Calculated properties

Formula; Space group; Case; Theory; Remark; Result
SrCuAs; -; slab cut parallel to the (11-20) plane, about 8 Å thick, orientation given in the ordered crystal's axes, with bismuth in place of the outermost arsenic; PBEsol; -; calculated electronic band gap 0.00 eV
ordered Cr3Sn0.75Si0.25; Fm-3, cubic; -; PBEsol; -; volume per atom 12.8 Å³ per atom
Sc4As2SeS; P2/m; -; PBEsol; -; density of states within about 0.4 eV of the Fermi energy 0.388 states/eV per atom
YFe4Ni8; C2/m; neutral O interstitial, 26-atom cell, from the pure elements; PBEsol; doubtful: it relaxed to a cell whose proportions differ from the given one's by over 8%; formation energy -1.03 eV
ZrTiSn; P-62m, hexagonal; -; HSE06; -; density of states within about 0.4 eV of the Fermi energy 0.502 states/eV per atom
ordered Ba0.5Sr0.5Au3Ga2; P6/mmm, hexagonal; -; PET-OMat-S (machine-learned potential); -; θ_D from the mean sound velocity 162.7 K
Ca2Ag3AlSn4; C222, orthorhombic; -; r2SCAN; -; density of states within about 0.4 eV of the Fermi energy 0.208 states/eV per atom
ordered Zr0.25Ti0.75MoGe; Pm, monoclinic; -; r2SCAN; -; "mean interatomic distance between zirconium and its 15 nearest neighbouring atoms 3.088 angstrom; mean interatomic distance between titanium and its 15 nearest neighbouring atoms 3.056 angstrom"
ordered V2Mo0.75W0.25Ni; I4/mmm, tetragonal; -; HSE06; -; ΔE_f 0.00 eV atom⁻¹
GaAl2AsSb2; Cm, monoclinic; -; N12; doubtful; static k value 14.0
ordered Rb0.5K0.5Br0.5I0.5; P4/mmm, tetragonal; neutral iodine vacancy, 32-atom supercell; AM05; -; "calculated largest E_g near the Fermi energy 3.470 eV; calculated HOMO-LUMO gap 0.231 eV"
Mn2Co4AlGe; R-3m; Mg substituting for Mn, 1 in 8; PBEsol; -; "density of states within about 0.4 eV of the Fermi energy 0.537 states/eV per atom; spin polarization P close to the Fermi level 67.36 %; net spin magnetisation per cell 31.04 μB; largest local magnetic moment (spin contribution) 2.777 μB"